First-principles data

| compound | space group | case | functional | T_c (isotropic Migdal–Eliashberg) [K] | observed |
|---|---|---|---|---|---|
| Zr6N5 | C2/m | - | isotropic Eliashberg theory in r²SCAN | 5.2 | - |
| ScMo2C3 | P63/mmc | spin-orbit: if heavy | isotropic Eliashberg theory in r²SCAN | 8.3 | - |
| Pd5Al3 | Pbam | - | isotropic Eliashberg theory in r²SCAN | 0.0 | - |
| rocksalt TiC | - | - | isotropic Eliashberg theory in r²SCAN | 0.0 | superconducting temperature 1.1 K (half of normal resistance lost) |
| Zr4N3H | R3m | - | isotropic Eliashberg theory in r²SCAN | 0.4 | - |
| Na2Pt3P | R-3m | - | isotropic Eliashberg theory in r²SCAN | 0.4 | - |
| LiNbB4 | P6/mmm | spin-orbit: if heavy | isotropic Eliashberg theory in r²SCAN | 0.0 | - |
| Nb2Ge | Pnma | - | isotropic Eliashberg theory in r²SCAN | 0.0 | Nb2Ge (phase not stated): superconducting temperature 1.9 K |